We ran r2SCAN+rVV10 on a substrate-free HfO2 film with a thickness of 2 cation layers, cut parallel to the (001) plane of the polar Pca21 crystal (polar axis along c, 2 H2O adsorbed on each surface per 26 Å² cell) (remark: not checked against measurements; includes the effect of the field from its faces' net charge; it may have no barrier to the lower form; only metastable) and found that its slab energy in excess of the bulk crystal and free H2O at 0 K, divided by the total area of both surfaces is -0.052 J/m², its E_rel w.r.t. monoclinic P21/c bulk and H2O(g) at 0 K is 1.9 meV per cation and its E_rel with respect to the lowest minimum located for this film is 110 meV per cation.